Calculated properties

r2SCAN predicts that a NiAl contact on 3C-SiC(001) has an interface energy of 2.27 J/m².

HSE06 + SOC predicts that the AlGaN (6.25% Al)/AlGaN (18.75% Al) interface (substrate: GaN(0001)) (remark: this method failed a lab check: barrier for holes) has a hole barrier from the first layer into the second of 0.095 eV.

r²SCAN+rVV10 predicts that a PdSi(111)/Zn(0001) junction has a work of separation of 1.82 J/m², a shortest distance across of 2.52 Å and a contact potential of 0.35 eV.

r2SCAN gives a CoSi2 contact on Si(001), with interfacial F an interface energy of 0.32 J/m².